| Formula | Space group | System | Theory | Remark | Result |
|---|---|---|---|---|---|
| ZnInGaO4 | R3m | interstitial F, ordered model, charge -1 | PBEsol | its small supercell probably lowers the symmetry | F self-force constant along the softest principal axis 4.5 eV/Å²; F self-force constant in the principal direction of intermediate stiffness 19.6 eV/Å²; F self-force constant along the stiffest principal axis 19.7 eV/Å² |
| C | Fd3̄m | substitutional F atom (FC), in the q = +1 charge state | r2SCAN | - | F self-force constant along the softest principal axis 9.5 eV/Å²; F self-force constant in the principal direction of intermediate stiffness 9.5 eV/Å²; F self-force constant along the stiffest principal axis 13.2 eV/Å² |
| GaP | - | F in an interstitial position (Fᵢ), in the q = -1 charge state | HSE06 | - | isotropic on-site force constant of F 4.4 eV/Å² |
| beta-Ga₂O₃ | - | F in an interstitial position (Fᵢ), in the q = -1 charge state | r2SCAN | - | F self-force constant along the softest principal axis 7.4 eV/Å²; F self-force constant in the principal direction of intermediate stiffness 13.7 eV/Å²; F self-force constant along the stiffest principal axis 15.8 eV/Å² |
| 4H-SiC | - | F replacing C (FC), 4H phase, off-center F_C(h) in the -1 charge state | HSE06 | from a small supercell, whose images affect the defect strongly | F self-force constant along the softest principal axis 3.3 eV/Å²; F self-force constant in the principal direction of intermediate stiffness 6.2 eV/Å²; F self-force constant along the stiffest principal axis 24.8 eV/Å² |
| GaSb | - | F replacing Sb (FSb), charge-neutral defect, F relaxed from the lattice site to an interstitial-like position next to a vacancy | HSE06 | from a small supercell, whose images affect the defect strongly | F self-force constant along the softest principal axis 1.5 eV/Å²; F self-force constant in the principal direction of intermediate stiffness 2.3 eV/Å²; F self-force constant along the stiffest principal axis 4.4 eV/Å² |
| zinc-blende BN | - | F in an interstitial position (Fᵢ), in the q = +1 charge state | HSE06 | from a small supercell, whose images affect the defect strongly | F self-force constant along the softest principal axis 4.9 eV/Å²; F self-force constant in the principal direction of intermediate stiffness 20.9 eV/Å²; F self-force constant along the stiffest principal axis 84.1 eV/Å² |
| wurtzite BeO | P6₃mc | F in an interstitial position (Fᵢ), in the q = -1 charge state | r2SCAN | - | F self-force constant along the softest principal axis 21.0 eV/Å²; F self-force constant in the principal direction of intermediate stiffness 28.0 eV/Å²; F self-force constant along the stiffest principal axis 28.0 eV/Å² |
| InP | - | F replacing P (FP), q = +2, with off-site relaxation of the fluorine atom | HSE06 | rough, as a distortion around the defect is nearly unstable | F self-force constant along the softest principal axis 1.3 eV/Å²; F self-force constant in the principal direction of intermediate stiffness 2.5 eV/Å²; F self-force constant along the stiffest principal axis 5.3 eV/Å² |
| sapphire (Al₂O₃) | - | F in an interstitial position (Fᵢ), in the q = -1 charge state | HSE06 | - | F self-force constant along the softest principal axis 14.6 eV/Å²; F self-force constant in the principal direction of intermediate stiffness 14.6 eV/Å²; F self-force constant along the stiffest principal axis 28.7 eV/Å² |
| Si | - | F in an interstitial position (Fᵢ), in the q = -1 charge state | PBEsol | - | isotropic on-site force constant of F 2.2 eV/Å² |
| MgO | - | F in an interstitial position (Fᵢ), in the q = -1 charge state | HSE06 | - | isotropic on-site force constant of F 21.3 eV/Å² |